First-principles data

With r2SCAN+rVV10 with HSE06 band edges, we obtain for a Pd3Sn(100) [Pm-3m] contact on RbF(100) [Fm-3m] (remark: this method failed a lab check: a barrier's change between two metals on one substrate) an electron barrier of 3.40 eV and a hole barrier of 4.34 eV.

With r2SCAN+rVV10, we obtain for Ta(110) [Im-3m] deposited on GeO2(10-10) [P3_121] a shortest distance across of 2.10 Å and an interface dipole of -0.519 eV.

With r2SCAN+rVV10, we obtain for Na2S5(110) [Pnma] deposited on SrTiO3(100) [Pm-3m] a work of separation of 0.561 J/m², a shortest distance across of 2.32 Å and an interface dipole of -0.683 eV.

With r2SCAN+rVV10, we obtain for Ti5Si4(001) [P4_12_12] deposited on Si(111) [Fd-3m] (remark: this method failed a lab check: work of separation) a work of separation of 2.86 J/m².

With DFT-HSE06, we obtain for Mg3O7Sn2 in Cmc2_1 a least vertical distance from the electrons' band to the next, near its edge, in HSE06, up to 5 eV of 2.19 eV.

Calculations on P42/mnm GeO2(100) on Fdd2 Sr3P4(100) with r2SCAN+rVV10 with HSE06 band edges yield a valence offset (film less substrate) of -2.62 eV and a conduction offset (film less substrate) of -0.372 eV.

With r2SCAN+rVV10 with HSE06 band edges, we obtain for the CaNb2O4(010) [Pbcm]/ZnO(11-20) [P6_3mc] heterojunction a valence offset (film less substrate) of 2.76 eV and a conduction offset (film less substrate) of 2.33 eV.

With r2SCAN+rVV10 with HSE06 band edges, we obtain for a HfSeS/Mo0.75W0.25Te2 heterobilayer (remark: this method failed a lab check: barrier for holes) a hole barrier from the lower sheet into the upper of 1.06 eV.

With r2SCAN+rVV10, we obtain for TbZn(110) [Pm-3m] deposited on Pd2Si(10-10) [P-62m] a work of separation of 3.21 J/m², a shortest distance across of 2.51 Å and a contact potential of -1.09 eV.

Calculations on the MoSi2/ZnTe(001) interface with r2SCAN with HSE06 band edges (remark: this method failed a lab check: a barrier's change between two contacts on one III–V crystal; this method failed a lab check: a barrier's change between two nitrides or other such compounds on Si or Ge) yield an electron barrier of 1.13 eV and a hole barrier of 0.830 eV.

Calculations on the BaO2(001) [I4/mmm]/LaAlO3(100) [Pm-3m] heterojunction with r2SCAN+rVV10 with HSE06 band edges yield a valence offset (film less substrate) of 0.377 eV and a conduction offset (film less substrate) of -0.634 eV.

Calculations on Ag(110) [Fm-3m] deposited on Ca3WO6(001) [P2_1/c], fit 4 with r2SCAN+rVV10 (remark: this method failed a lab check: work of separation) yield a work of separation of 0.916 J/m².

With r2SCAN+rVV10, we obtain for NbIr(101) [P4/mmm] deposited on TeO2(101) [P4_12_12] a shortest distance across of 1.99 Å and an interface dipole of -0.467 eV.

With r2SCAN+rVV10, we obtain for NaTlO2(10-14) [R-3m] deposited on ZnSe(110) [F-43m] a work of separation of 0.448 J/m², a shortest distance across of 2.01 Å and an interface dipole of -1.81 eV.

With r2SCAN+rVV10, we obtain for TaSe3(10-1) [P2_1/m] deposited on CaTa4O11(11-20) [P6_322] (remark: this method failed a lab check: work of separation) a work of separation of 0.416 J/m².

Calculations on the NaCl(100) [Fm-3m]/KMgF3(100) [Pm-3m] heterojunction with r2SCAN+rVV10 with HSE06 band edges yield a valence offset (film less substrate) of 2.21 eV and a conduction offset (film less substrate) of -0.906 eV.

Calculations on Fm-3m Ag(100) on R-3m NaHoS2(10-14) with r2SCAN+rVV10 (remark: this method failed a lab check: work of separation) yield a work of separation of 0.776 J/m².

With r2SCAN with HSE06 band edges, we obtain for the Pd2Si/CdTe(001) interface (remark: this method failed a lab check: a barrier's change between two contacts on one III–V crystal; this method failed a lab check: a barrier's change between two nitrides or other such compounds on Si or Ge) an electron barrier of 0.552 eV and a hole barrier of 0.691 eV.

Calculations on the BaBiO3(10-1) [C2/m]/BaSnO3(110) [Pm-3m] heterojunction with r2SCAN+rVV10 with HSE06 band edges yield a valence offset (film less substrate) of 2.03 eV and a conduction offset (film less substrate) of 0.0323 eV.

Calculations on Bi(0001) on a β-gallia-structured Ga2O3(100) substrate with r2SCAN+rVV10 with HSE06 band edges yield an electron barrier of 0.618 eV.

Calculations on the In4Te3(010) [Pnnm]/ZnS(110) [F-43m] heterojunction with r2SCAN+rVV10 with HSE06 band edges yield a valence offset (film less substrate) of 1.81 eV and a conduction offset (film less substrate) of -1.13 eV.

With r2SCAN+rVV10, we obtain for CoAl2O4(110) [Fd-3m] deposited on BaSnO3(110) [Pm-3m], fit 2 a work of separation of 3.03 J/m², a shortest distance across of 1.84 Å and an interface dipole of 0.919 eV.

Calculations on a MoSi2(001) [I4/mmm] contact on Mg3P2(110) [Ia-3] with r2SCAN+rVV10 with HSE06 band edges (remark: this method failed a lab check: a barrier's change between two metals on one substrate) yield an electron barrier of 0.483 eV and a hole barrier of 1.75 eV.

Calculations on the KNbO3/LaScO3 heterojunction, (001) orientation, at the in-plane lattice constant of LaScO3 with a dielectric-dependent hybrid + SOC yield a hole barrier from the first layer into the second of 0.278 eV, a calculated first layer's gap of 2.79 eV and a calculated second layer's gap of 6.17 eV.

With r2SCAN+rVV10 with HSE06 band edges, we obtain for a HfSe3/HfNCl heterobilayer an electron barrier from the lower sheet into the upper of -0.524 eV.

Calculations on the Si2N2O(100) [Cmc2_1]/BaCu2O2(100) [I4_1/amd] heterojunction with r2SCAN+rVV10 with HSE06 band edges yield a valence offset (film less substrate) of -3.24 eV and a conduction offset (film less substrate) of 0.827 eV.

With r2SCAN+rVV10, we obtain for KF(100) [Fm-3m] deposited on YScO3(100) [Pnma] a work of separation of 0.689 J/m², a shortest distance across of 2.13 Å and an interface dipole of -2.67 eV.

With dielectric-dependent PBE0, we obtain for a-Al0.6Ta0.4O1.9 in contact with 4H-SiC (remark: a learned potential made the glass) a calculated insulator gap of 6.49 eV.

Calculations on a MoSe2/In2Se3-tet heterobilayer with HSE06 with r2SCAN's spin-orbit shift yield a calculated lower sheet's gap of 1.50 eV and a calculated upper sheet's gap of 1.79 eV.

With r2SCAN+rVV10 with HSE06 band edges, we obtain for the Sb2S3(100) [Pnma]/MgF2(100) [P4_2/mnm] heterojunction a valence offset (film less substrate) of 5.14 eV and a conduction offset (film less substrate) of -2.71 eV.

With r2SCAN+rVV10, we obtain for LuRh2(110) [Fd-3m] deposited on Ca2Nb2O7(110) [Fd-3m] a shortest distance across of 2.02 Å and an interface dipole of 0.478 eV.

With r2SCAN+rVV10 with HSE06 band edges, we obtain for the GeO2(10-10) [P3_121]/Al4C3(0001) [R-3m] heterojunction a valence offset (film less substrate) of -3.52 eV and a conduction offset (film less substrate) of -0.227 eV.